Calculated properties

At the LAK ΔSCF on r2SCAN geometries level, an O atom (neighbours Ga at 1.89 Å (which has 4 O), In at 2.10 Å (5 O), In at 2.18 Å (6 O), In at 2.33 Å (5 O); 2.7 Å from the defect) at interstitial H (charge -1; as H on metal; nearest metals In at 1.9 Å, In at 2.0 Å, Zn at 2.3 Å, Zn at 2.8 Å and In at 3.2 Å) in a-InGaZnO (In:Ga:Zn = 3:1:2) (remark: not checked against measurements; a learned potential made the glass; usually not the lowest form at this charge; without the cell's charged background, about 0.2 eV higher per unit of positive charge) shows an oxygen 1s core-level binding energy minus its mean value in the film without defects of 0.22 eV.
At the LAK ΔSCF on r2SCAN geometries level, an O atom (bonded to 3 Ti at 2.20 to 2.27 Å and 2 Zr at 2.30 to 2.37 Å; 3.0 Å from the defect's centre; 1.4 Å outside the electrode's outer plane that the polarization points away from) at N on O's site (1.3 Å outside the electrode's outer plane that the polarization points away from) in a stack of TiN(111)/o-Hf0.5Zr0.5O2/TiN(111) capacitor with 5.6 excess O atoms/nm² (remark: atoms' shifts narrowly missed their lab check; one small model of the interface; the oxide has a head-to-head domain wall; the shift's zero is unsure by a few tenths of an eV) shows a ΔEB(O 1s) relative to the mean defect-free o-Hf0.5Zr0.5O2 line at 3–5.5 Å from the metal of -0.36 eV.
According to r2SCAN ΔSCF, an O atom (neighbours Zn at 1.93 Å (which has 4 O), In at 2.13 Å (6 O), In at 2.20 Å (5 O); 2.59 Å from the defect) at interstitial H (charge -1; as H on metal; nearest metals In at 1.9 Å, In at 2.1 Å, Zn at 2.7 Å, Zn at 2.9 Å and In at 3.1 Å) in a-InGaZnO (In:Ga:Zn = 5:1:6) (remark: not checked against measurements; a learned potential made the glass; usually not the lowest form at this charge; without the cell's charged background, about 0.2 eV higher per unit of positive charge) has an oxygen 1s core-level binding energy minus its mean value in the film without defects of -0.91 eV.
At the r2SCAN ΔSCF on r2SCAN+rVV10 geometries level, an O atom (in HO4Ru; bonded to Ru, and to Si of the surface; O-Ru 1.99 Å, O-surface Si 1.63 Å) of reacted RuO4 (split into HO3Ru (with H from the slab, on Si) and O (on Si)) on H-terminated Si(110) (one H per top-layer Si atom) (surface coverage 0.80 nm⁻²) (remark: not checked against measurements; other products may be lower) shows a ΔBE(O 1s) vs. O bonded to Ru in RuO4(g) of -5.62 eV, an initial-state contribution to the oxygen 1s chemical shift from oxygen bonded to ruthenium in RuO4 vapour of -3.73 eV and an O 1s core-level shift minus its initial-state part, relative to O bonded to Ru in gas-phase RuO4 of -1.89 eV.